Within DFT-r2SCAN, W (space group Im$\bar{3}$m) (uniaxial tension along [111] superimposed on a constant hydrostatic pressure of 4 GPa, other stress components relaxed, stress and strain relative to the hydrostatic state) (remark: not checked against measurements) is found to have an ideal tensile strength σ$_{ideal}$ at the first Cauchy stress maximum of 45.1 GPa and an engineering strain corresponding to the ideal tensile strength of 25 %.

Within RPBE, an interstitial carbon impurity at the Σ9 (114)[1$\bar{1}$0] symmetric tilt grain boundary in body-centred cubic molybdenum (carbon at an areal density of one atom per 0.21 nm² of interface, tensile loading normal to the interface at 0 K, no transverse strain allowed, 36-site bicrystal with a minimum width of 4.5 Å and interfaces 14 Å apart) (remark: not checked against measurements; usually a few % past an instability) is found to have a theoretical tensile strength (peak normal stress) of 33.8 GPa.

Within DFT-r2SCAN, the tantalum nitride TaN (space group P$\bar{6}$m2) (WC prototype, tensile loading in the [0001] direction at fixed hydrostatic pressure P = 4 GPa, other stresses relaxed, stress and strain referenced to equilibrium at P) (remark: not checked against measurements; in r2SCAN an instability sets in before the peak) is found to have an ideal tensile strength σ$_{ideal}$ at the first Cauchy stress maximum of 126.4 GPa and an engineering strain corresponding to the ideal tensile strength of 32.5 %.

Within RPBE, Cu (space group Fm$\bar{3}$m) (under [100] uniaxial tensile stress) (remark: the same calculation in r2SCAN missed its lab check; in r2SCAN an instability sets in before the peak) is found to have an ideal tensile strength σ$_{ideal}$ at the first Cauchy stress maximum of 21.6 GPa.